Computed values

[LDA] MoRu7Co2 [Cm], neutral Ru vacancy (site 7 of 7), 30-atom cell: average DOS within approximately ±0.4 eV of the Fermi level = 1.091 states/eV per atom
[GGA-PBEsol] Ta3TiVC5 [R3m], neutral C vacancy (site 3 of 5), 40-atom cell: average DOS within approximately ±0.4 eV of the Fermi level = 0.361 states/eV per atom
[r²SCAN] BaSrZn2Sn2 [P-3m1], neutral Sn vacancy, 24-atom cell: average DOS within approximately ±0.4 eV of the Fermi level = 0.370 states/eV per atom
[r2SCAN-L] orthorhombic intermetallic Sr2Au5Al5 [Pmmm, orthorhombic]: average DOS within approximately ±0.4 eV of the Fermi level = 0.376 states/eV per atom
[LDA] trigonal intermetallic Mg6Rh2Pt [P-3m1, trigonal], Zn-for-Pt substitution, 1-in-4 replacement: average DOS within approximately ±0.4 eV of the Fermi level = 0.388 states/eV per atom
[HSE] trigonal Sc10As3Se3 [P31m, trigonal], neutral Sc vacancy (5-fold site), 48-atom host supercell: average DOS within approximately ±0.4 eV of the Fermi level = 0.536 states/eV per atom
[HSE] Nb4W3 [R-3m], Mo substituting for Nb (next to 5 Nb and 3 W), 1 in 16: average DOS within approximately ±0.4 eV of the Fermi level = 0.662 states/eV per atom
[r2SCAN+D3(BJ)] Au7CuAl2 [I4/mmm]: average DOS within approximately ±0.4 eV of the Fermi level = 0.294 states/eV per atom
[rev-vdW-DF2] rhombohedral palladium telluride PdTe [R3m, rhombohedral]: average DOS within approximately ±0.4 eV of the Fermi level = 0.480 states/eV per atom
[SOGGA] tetragonal intermetallic Pt9AgCu2 [P4/mmm, tetragonal], In-for-Ag substitution, 1-in-4 replacement: average DOS within approximately ±0.4 eV of the Fermi level = 0.871 states/eV per atom
[HSE12] L12 TaRh3, Pb-for-Ta substitution, 1-in-8 replacement: average DOS within approximately ±0.4 eV of the Fermi level = 0.327 states/eV per atom
[LDA] rhombohedral scandium zirconium nitride ScZrN2 [R-3m, rhombohedral], C-for-N substitution, 1-in-14 replacement: average DOS within approximately ±0.4 eV of the Fermi level = 0.228 states/eV per atom
[HSE] hexagonal intermetallic Ti3Ni2Au3 [P-62m, hexagonal], Hf-for-Ti substitution, 1-in-9 replacement (remark: doubtful: the average over energy may be far from the value at the Fermi level itself, and can even change the other way): average DOS within approximately ±0.4 eV of the Fermi level = 0.484 states/eV per atom
[GGA-PBEsol] cubic ordered AlAs0.75P0.25 [Pm-3m, cubic] (remark: doubtful): average DOS within approximately ±0.4 eV of the Fermi level = 0.373 states/eV per atom
[r²SCAN] tetragonal yttrium silicide YSi3 [I4/mmm, tetragonal]: average DOS within approximately ±0.4 eV of the Fermi level = 0.334 states/eV per atom
[rVV10] trigonal TaSn2S3Se3 [P3m1, trigonal], Br-for-Se substitution (site 1 of 3), 8.33% Br doping: average DOS within approximately ±0.4 eV of the Fermi level = 0.386 states/eV per atom
[r²SCAN] Mg4ScZn5 [P4/mmm], neutral Zn-on-Sc antisite, 40-atom cell: average DOS within approximately ±0.4 eV of the Fermi level = 0.351 states/eV per atom
[BEEF-vdW] orthorhombic nickel tin antimonide Ni8Sn2Sb [Immm, orthorhombic], neutral Sn vacancy, 33-atom host supercell: average DOS within approximately ±0.4 eV of the Fermi level = 0.943 states/eV per atom
[N12] RuIrO4 [Cmmm]: average DOS within approximately ±0.4 eV of the Fermi level = 0.523 states/eV per atom
[GGA-PBEsol] tetragonal intermetallic NbPd6Sn [P4/mmm, tetragonal], neutral Nb vacancy, 32-atom host supercell: average DOS within approximately ±0.4 eV of the Fermi level = 0.392 states/eV per atom
[HSE] orthorhombic intermetallic Nb3Mo13 [Amm2, orthorhombic], neutral Mo vacancy (site 5 of 7), 32-atom host supercell: average DOS within approximately ±0.4 eV of the Fermi level = 0.489 states/eV per atom
[HSE] rhombohedral barium palladium copper phosphide Ba2Pd6CuP [R-3m, rhombohedral]: average DOS within approximately ±0.4 eV of the Fermi level = 0.249 states/eV per atom
[HSEsol] monoclinic Hf3ZrS7Te [Pm, monoclinic] (remark: doubtful: the average over energy may be far from the value at the Fermi level itself, and can even change the other way): average DOS within approximately ±0.4 eV of the Fermi level = 0.070 states/eV per atom
[GGA-PBEsol] tetragonal intermetallic Ba3Pd4Zn4 [I-42m, tetragonal], In-for-Zn substitution, 1-in-12 replacement: average DOS within approximately ±0.4 eV of the Fermi level = 0.543 states/eV per atom
[GGA-PBEsol] hexagonal intermetallic IrAl3 [P63/mmc, hexagonal], Pt-for-Ir substitution, 12.5% Pt doping: average DOS within approximately ±0.4 eV of the Fermi level = 0.248 states/eV per atom
[rVV10] 2H-NbS2 [P63/mmc, hexagonal], Zn-for-Nb substitution, 1-in-8 replacement (remark: doubtful: the cells may differ in a second way, such as a distortion that only some of them made, so their differences needn't come from the stated change): average DOS within approximately ±0.4 eV of the Fermi level = 0.650 states/eV per atom
[GGA-PBEsol] orthorhombic strontium indium oxide Sr3InO [Pmma, orthorhombic], neutral O vacancy, 30-atom host supercell: average DOS within approximately ±0.4 eV of the Fermi level = 0.649 states/eV per atom
[r²SCAN] rhombohedral intermetallic MgSc2Au4In [R-3m, rhombohedral], neutral antisite In on the Au sublattice (next to 6 Au, 1 In, 3 Mg and 4 Sc), 32-atom host supercell: average DOS within approximately ±0.4 eV of the Fermi level = 0.433 states/eV per atom
[HSE] CaMg8Al4 [C2/m], neutral Mg-on-Al antisite, 26-atom cell: average DOS within approximately ±0.4 eV of the Fermi level = 0.341 states/eV per atom
[GGA-PBEsol] Zr3Se2 [I4/mmm]: average DOS within approximately ±0.4 eV of the Fermi level = 0.586 states/eV per atom
[optB88-vdW] orthorhombic Cu2GeSe3 [Imm2, orthorhombic]: average DOS within approximately ±0.4 eV of the Fermi level = 0.200 states/eV per atom
[rVV10] PtTe [R-3m], Se substituting for Te, 1 in 26: average DOS within approximately ±0.4 eV of the Fermi level = 0.488 states/eV per atom